Computed values

Task: estimate the PBEsol ΔSCF on r2SCAN geometries result for a Ga-on-In antisite defect in InGaZnO4 in P2/m (Ga and Zn ordered in rows, charge 0, on the In site with 6 O at 2.17 to 2.23 Å, atom: Ga with 6 O at 2.01 to 2.12 Å, part of the defect) (remark: such values missed their lab check, which had only other elements).
Answer: core-level Ga 2p binding-energy shift (relative to the perfect crystal) -0.03 eV

Task: estimate the r2SCAN ΔSCF on HSE06 geometries result for a Ga atom (bonded to 3 O at 1.88 to 1.94 Å and 1 N at 1.90 Å; bonded to the added N; at the interface) at an O vacancy with 2 N in place of 2 O beside it (charge 0; 1.1 Å into the amorphous InGaZn4O7 from the interface) in a stack of amorphous HfO2 on amorphous InGaZn4O7 (remark: atoms' shifts narrowly missed their lab check; one small model of the interface; includes a wider rearrangement of the stack).
Answer: core-level Ga 2p binding-energy shift (relative to the same atom without the defect) -0.40 eV

Q: What does LAK ΔSCF on r2SCAN geometries give for a Ga atom (with a share of the trapped electrons; neighbours O at 1.90, 1.90, 1.92 and 2.25 Å; nearest metal Ga at 2.48 Å; 1.78 Å from the defect) at an O vacancy (charge 0; the missing O was bonded to 4 Ga; nearest metals Ga at 1.5 Å, Ga at 1.8 Å, Ga at 2.3 Å, Ga at 2.3 Å and Ga at 3.4 Å) in non-crystalline Ga2O3 (remark: not checked against measurements; a learned potential made the glass)?
A: The core-level Ga 2p binding-energy shift (relative to its element's mean in the defect-free film) is -0.67 eV.

Task: estimate the PBEsol ΔSCF on HSE06 geometries result for a Ga atom (bonded to 3 As at 2.43 to 2.46 Å; 0.0 Å from the defect's centre; 1.3 Å into the In0.5Ga0.5As from the interface) at a Ga dangling bond (backed by three As) (charge +1; 1.3 Å into the In0.5Ga0.5As from the interface) in a stack of Al2O3/In0.5Ga0.5As(110) (remark: atoms' shifts narrowly missed their lab check; one small model of the interface; the alloy is an ordered stand-in).
Answer: core-level Ga 2p binding-energy shift (relative to the mean line inside the In0.5Ga0.5As without the defect) 0.55 eV, initial-state part of the Ga 2p shift (relative to the mean line inside the In0.5Ga0.5As without the defect) 0.51 eV and final-state (screening) part of the Ga 2p shift (relative to the mean line inside the In0.5Ga0.5As without the defect) 0.04 eV

Task: estimate the HSE06 ΔSCF on r2SCAN geometries result for a Ga atom (neighbours O at 1.88, 1.91, 1.92 and 2.04 Å; H at 1.74 Å; nearest metal Zn at 2.90 Å; 1.74 Å from the defect) at an O vacancy holding one H (charge +1; as H on metal; the missing O was bonded to 1 In, 1 Ga and 2 Zn; nearest metals Ga at 1.9 Å, Zn at 2.0 Å, In at 2.5 Å, Zn at 2.6 Å and Zn at 3.3 Å) in a-In–Ga–Zn–O with cation ratio In:Ga:Zn = 1:1:4 (remark: not checked against measurements; a learned potential made the glass; without the cell's charged background, about 0.2 eV higher per unit of positive charge).
Answer: core-level Ga 2p binding-energy shift (relative to its element's mean in the defect-free film) 0.34 eV

Task: estimate the LAK ΔSCF on r2SCAN geometries result for a Ga atom (neighbours O at 1.83, 1.84, 1.86 and 1.87 Å; nearest metal Zn at 2.84 Å) in amorphous In-Ga-Zn oxide (In:Ga:Zn = 2:1:3) (defect-free, quenched sample 2) (remark: not checked against measurements; a learned potential made the glass).
Answer: core-level Ga 2p binding-energy shift (relative to its element's mean in the defect-free film) 0.17 eV

Q: What does LAK ΔSCF on r2SCAN geometries give for a Ga atom (with a share of the trapped electrons; neighbours O at 1.85, 1.90 and 1.91 Å; nearest metal Ga at 2.37 Å; 4.1 Å from the defect) at an O vacancy holding one H (charge -1; as H on metal; the missing O was bonded to 1 Ga and 3 Zn; nearest metals Ga at 1.8 Å, Zn at 1.9 Å, Zn at 2.2 Å, Zn at 2.6 Å and Zn at 3.3 Å) in a-In–Ga–Zn–O with cation ratio In:Ga:Zn = 1:3:6 (remark: not checked against measurements; a learned potential made the glass; metals trap two of the electrons, and in HSE06 such forms are almost never as stable as charge +1; without the cell's charged background, about 0.2 eV higher per unit of positive charge)?
A: The core-level Ga 2p binding-energy shift (relative to its element's mean in the defect-free film) is -0.31 eV.

Q: What does PBEsol ΔSCF on r2SCAN geometries give for a defect pair of P replacing N and H in an interstitial position in hexagonal GaN (charge -1, atom: Ga with 1 H at 1.63 Å, 3 N at 1.99 to 2.00 Å and 1 P at 2.25 Å, 1.6 Å from the defect) (remark: such values missed their lab check, which had only other elements)?
A: The core-level Ga 2p binding-energy shift (relative to the perfect crystal) is -1.04 eV.